DFT results

a-InGaZnO4 cooled at a rate of 3 × 10¹² K/s, 18 non-hydroxyl O atoms (those within 4 Å of the defect) at an O vacancy holding two H (charge +2; as one H on metal and a hydroxyl; the missing O was bonded to 1 In, 1 Ga and 2 Zn; nearest metals Ga at 1.9 Å, Zn at 2.1 Å, Zn at 2.5 Å, In at 2.6 Å and Ga at 3.5 Å) by r2SCAN (remark: not checked against measurements; a learned potential made the glass; includes a lasting rearrangement of the glass; without the cell's charged background, about 0.2 eV higher per unit of positive charge) => initial-state contribution to the mean oxygen 1s binding-energy shift from the same atoms in the absence of the defect 0.16 eV